| compound | symmetry | case | theory | remark | ²⁹Si a<sub>iso</sub> [MHz] | axial spin-dipolar term b of the ²⁹Si A-tensor (A∥ = a<sub>iso</sub> + 2b) [MHz] |
|---|---|---|---|---|---|---|
| 3C-CSi | - | Si vacancy paired with a P substitutional on Si (VSi–PSi), 3C polytype, charge -1, spin 1, about Cs symmetry, nucleus: Si with 4 C at 1.83 to 1.91 Å, 3.66 Å from the atom with the most spin, mean of 2 alike | r2SCAN on HSE06 geometries | the isotropic part lacks core polarization | 10.4 | -0.43 |
| diamond cubic Si | Fd-3m | Ga on Si's site next to interstitial Ni, charge 0, spin 1/2, about Cs symmetry, nucleus: Si with 4 Si at 2.34 to 2.36 Å, 4.47 Å from the atom with the most spin, mean of 2 alike | DD-PBE0 on HSE06 geometries | the isotropic part lacks core polarization | -4.63 | -2.68 |